Calculated properties

| Compound | Space group | Theory | Result |
|---|---|---|---|
| monoclinic SnAg2Mg8 | C2/m, no. 12 | DFT (r2SCAN) | theoretical band gap with spin-orbit coupling 0.00 eV |
| tetragonal TlCd3Ba4 | I4/mmm, no. 139 | DFT (r2SCAN) | formation energy -0.39 eV/atom |
| monoclinic TiU2K2Se6 | C2/m, no. 12 | r²SCAN+rVV10 | states at the Fermi level per eV per atom of its element (U 6d) 0.11; states at the Fermi level per eV per atom of its element (U 5f) 0.63; states at the Fermi level per eV per atom of its element (Ti 3d) 0.73; states at the Fermi level per eV per atom of its element (Se 4p) 0.047 |
| hexagonal Sn3PtPd2La3 | P-62m, no. 189 | DFT (r2SCAN) | resistivity times mean free path along worst axis 93.0 ×10⁻¹⁶ Ω m² |
| orthorhombic Sn2RhMg8 | Immm, no. 71 | DFT (r2SCAN) | elastic constant (C44) 22.0 GPa; elastic constant (C55) 15.9 GPa; elastic constant (C66) 44.7 GPa |
| GaCrRuO6 | P42nm | r²SCAN+U | bulk modulus 238 GPa |
| tetragonal Pt2CoFe5 | I4/mmm, no. 139 | DFT (r2SCAN) | reflectance (450 nm) 54 %; reflectance (550 nm) 55 %; reflectance (633 nm) 59 %; reflectance (650 nm) 60 % |
| Ti4Zn2N | Fd-3m | DFT (r2SCAN) | volume 13.8 Å³/atom |
| MnNi2ZnN | P4/mmm | DFT (r2SCAN) | interband ε2 (3 eV) 13; interband ε2 (5 eV) 7.7 |
| orthorhombic Ti2Hf | Cmcm, no. 63 | DFT (r2SCAN) | states at the Fermi level 0.88 per eV per atom |
| RbPbBr2Cl | I4/mcm | r²SCAN+rVV10 shifted to the HSE06 gap | refractive index at 589 nm (across c) 2.11; refractive index at 589 nm (along c) 2.04 |
| YPd4Au3 | Pmma | DFT (r2SCAN) | reflectance (450 nm) 49 %; reflectance (550 nm) 54 %; reflectance (633 nm) 57 %; reflectance (650 nm) 57 % |